Simulation summary

P4/mbm Nb3B2(110) on Pnma YScO3(100)
functional: r2SCAN+rVV10
shortest film–substrate distance: 2.17 Å
interfacial dipole: 2.07 eV

trigonal CaMg2Bi2(10-11) on top of orthorhombic BaAu2P4(001)
functional: r2SCAN+rVV10
shortest film–substrate distance: 2.56 Å

Fm-3m LaS(100) on P-6m2 InSe(0001)
functional: r2SCAN+rVV10
shortest film–substrate distance: 3.01 Å
interfacial dipole: -2.53 eV

monoclinic CuAl(11-2) on top of cubic RbI(110), lattice match 3
functional: r2SCAN+rVV10
shortest film–substrate distance: 2.78 Å
interfacial dipole: 1.34 eV

bcc V(110) on top of cubic ZnAl2O4(110)
functional: r2SCAN+rVV10
shortest film–substrate distance: 2.02 Å
interfacial dipole: 1.17 eV

fcc Pt(111) on top of monoclinic SrSiO3(10-1)
functional: r2SCAN+rVV10
shortest film–substrate distance: 2.02 Å
interfacial dipole: 1.13 eV

fcc Au(100) on top of rhombohedral Ba2PCl(10-14)
functional: r2SCAN+rVV10
shortest film–substrate distance: 2.53 Å
interfacial dipole: 2.75 eV

hexagonal Zr(10-10) on top of cubic In2O3(100)
functional: r2SCAN+rVV10
shortest film–substrate distance: 1.97 Å

hexagonal Re(10-11) on top of rock-salt MgO(100)
functional: r2SCAN+rVV10
shortest film–substrate distance: 2.17 Å
interfacial dipole: 2.88 eV

P-3m1 NiTe2(0001) on C2/m Lu2Si2O7(110)
functional: r2SCAN+rVV10
shortest film–substrate distance: 2.98 Å
interfacial dipole: -0.185 eV

cubic YPt3(111) on top of rhombohedral Bi2Te3(0001)
functional: r2SCAN+rVV10
shortest film–substrate distance: 2.53 Å
interfacial dipole: -0.291 eV

cubic HfC(100) on top of cubic BN(100)
functional: r2SCAN+rVV10
shortest film–substrate distance: 1.58 Å
interfacial dipole: -0.657 eV

tetragonal SrGa4(101) on top of rhombohedral RbHoS2(10-14)
functional: r2SCAN+rVV10
shortest film–substrate distance: 2.37 Å
interfacial dipole: 1.49 eV

fcc Pd(100) on top of orthorhombic GeAsSe(001)
functional: r2SCAN+rVV10
shortest film–substrate distance: 2.33 Å
interfacial dipole: 0.263 eV

Fm-3m Pb(110) on Fm-3m NiO(100)
functional: r2SCAN+rVV10
shortest film–substrate distance: 2.69 Å
interfacial dipole: -0.145 eV

face-centered cubic Ag(111) on top of trigonal PtS2(0001)
functional: r2SCAN+rVV10
shortest film–substrate distance: 2.54 Å
interfacial dipole: -0.791 eV

cubic Laves phase PrPt2(111) on top of InSe(0001) [P6_3/mmc]
functional: r2SCAN+rVV10
shortest film–substrate distance: 2.46 Å
interfacial dipole: -2.53 eV

tetragonal V3B2(100) on top of orthorhombic SrH2(100)
functional: r2SCAN+rVV10
shortest film–substrate distance: 1.78 Å
interfacial dipole: 1.95 eV

rhombohedral SrSn2As2(0001) on top of hexagonal WSe2(0001)
functional: r2SCAN+rVV10
shortest film–substrate distance: 3.55 Å
interfacial dipole: -0.0667 eV

trigonal Ti2O(01-11) on top of tetragonal ZnSnAs2(110)
functional: r2SCAN+rVV10
shortest film–substrate distance: 2.44 Å
interfacial dipole: -1.21 eV

cubic SrHg(100) on top of cubic CsPbBr3(100)
functional: r2SCAN+rVV10
shortest film–substrate distance: 3.10 Å
interfacial dipole: -0.943 eV

fcc Cu(111) on top of tetragonal La2O2Te(101)
functional: r2SCAN+rVV10
shortest film–substrate distance: 2.60 Å
interfacial dipole: 2.74 eV

cubic InP(100) on top of chalcopyrite MgGeP2(001)
functional: r2SCAN+rVV10
shortest film–substrate distance: 2.34 Å

fcc Pd(100) on top of tetragonal BaSrTi2O6(110) [perovskite (100)]
functional: r2SCAN+rVV10
shortest film–substrate distance: 2.14 Å
interfacial dipole: 0.592 eV

C2/m Nb2Se(001) on I23 Bi12GeO20(110)
functional: r2SCAN+rVV10
shortest film–substrate distance: 1.85 Å
interfacial dipole: 0.514 eV

Fm-3m TiC(100) on P21/c LaTaO4(001)
functional: r2SCAN+rVV10
shortest film–substrate distance: 2.08 Å
interfacial dipole: 1.09 eV

monoclinic HfTe3(001) on top of cubic AlAs(100), lattice match 2
functional: r2SCAN+rVV10
shortest film–substrate distance: 2.79 Å
interfacial dipole: -0.483 eV

Im-3m Ta(110) on P3121 GeO2(10-10)
functional: r2SCAN+rVV10
shortest film–substrate distance: 2.10 Å
interfacial dipole: -0.519 eV

cubic LuMg(111) on top of hexagonal MoTe2(0001)
functional: r2SCAN+rVV10
shortest film–substrate distance: 2.89 Å
interfacial dipole: -1.27 eV

ε-ZnO2H2(001) on top of trigonal SiO2(01-11)
functional: r2SCAN+rVV10
shortest film–substrate distance: 1.64 Å

Fm-3m VN(100) on Fm-3m Cs2SnCl6(100)
functional: r2SCAN+rVV10
shortest film–substrate distance: 3.05 Å
interfacial dipole: 0.473 eV

face-centered cubic Ag(100) on top of rhombohedral NaTlO2(10-14)
functional: r2SCAN+rVV10
shortest film–substrate distance: 2.39 Å
interfacial dipole: 0.321 eV